We ran r2SCAN-D4//ωB97X-D3(BJ) on gaseous TeF5 (name: tellurium pentafluoride) (remark: this method's mean absolute error is over its lab check's limit) and found that its adiabatic electron affinity is 5.02 eV. When gaseous GeF3(thf) (name: trifluoro(tetrahydrofuran)germanium) is calculated with ωB97M-V//ωB97X-D3(BJ) (remark: not checked against measurements), the adiabatic electron affinity (the anion is in loosely held pieces) is 3.65 eV.